Calculated properties

compound & space group & system & functional & remark & highest Γ-point phonon frequency [cm^-1] \\
\hline
orthorhombic Al3NiRh2Ti2Hf & Amm2, #38 & - & PBEsol & without LO-TO splitting & 346 \\
tetragonal SnInMg2Sr & I4mm, #107 & applied [110]–[001] shear of +5.4% & HSE06 & without LO-TO splitting & 235 \\
MgGa2SiN4 & I-42m & at 6 GPa & r²SCAN+D3(BJ) & without LO-TO splitting & 843 \\
Ti3Pd5 & P4/mmm & +0.8% biaxial strain in the (110) plane & MEAM (force field) & without LO-TO splitting & 258 \\
tetragonal AlZn2YMg & I-4m2, #119 & in the MgYZn2In lattice & PBEsol & without LO-TO splitting & 277 \\
orthorhombic Nb2Ta2AsN3 & Pmm2, #25 & +0.8% biaxial strain parallel to (001) & r²SCAN & without LO-TO splitting & 545 \\
cubic TiCu3LiTe4 & P-43m, #215 & +4.5% biaxial strain parallel to (111) & PET-MAD-S 1.6 (machine-learned potential) & without LO-TO splitting & 287 \\
tetragonal TlHSe & I4mm, #107 & - & rev-vdW-DF2 & without LO-TO splitting & 2176 \\
hexagonal CuAuBa2P2 & P-6m2, #187 & - & HSE06 & without LO-TO splitting & 215 \\
orthorhombic platinum ditelluride & Pnnm, #58 & - & HISS & without LO-TO splitting & 166 \\
orthorhombic Ag2AcBS4 & I222, #23 & - & PET-OMat-S (machine-learned potential) & without LO-TO splitting & 612 \\
Mg4Bi2AsPO12 & Amm2 & at 1.5 GPa & PBEsol & without LO-TO splitting & 1096 \\
rhombohedral IrKS2 & R-3m, #166 & - & MACE-MPA-0 (machine-learned potential) & without LO-TO splitting & 344 \\
cubic KCsTe & F-43m, #216 & - & r²SCAN & without LO-TO splitting & 84 \\
monoclinic GaFe5 & C2/m, #12 & uniaxial strain ∥ [010]: +0.8% & r²SCAN & without LO-TO splitting & 317 \\
trigonal Zr2HfO6 & P-31m, #162 & - & MACE-MPA-0+D3(BJ) (machine-learned potential) & without LO-TO splitting & 720 \\
Sc3CuNi2 & P4/mmm & - & MACE-MPA-0 (machine-learned potential) & without LO-TO splitting & 203 \\
monoclinic ZrTeS4 & P2/m, #10 & applied [100]–[010] shear of +5.4% & rVV10 & without LO-TO splitting & 303 \\
SrIrF6 & R-3 & - & PBEsol & without LO-TO splitting & 632 \\
cubic aluminum monotelluride & Fm-3m, #225 & in the GaTe lattice & PET-OMat-S (machine-learned potential) & without LO-TO splitting & 117 \\
rhombohedral Bi4Ga4CdTe & R3m, #160 & - & r²SCAN & without LO-TO splitting & 194 \\
trigonal ordered TiSi0.5Ge1.5 & P3m1, #156 & - & r²SCAN & without LO-TO splitting & 368 \\
triclinic In2Bi2S5O & P1, #1 & (010) biaxial strain, ε_∥ = -2.25%, ε_⊥ = 0 & PBEsol & without LO-TO splitting & 490 \\
cubic La3CdO & Pm-3m, #221 & uniaxial strain ∥ [110]: +1% & PBEsol & without LO-TO splitting & 362 \\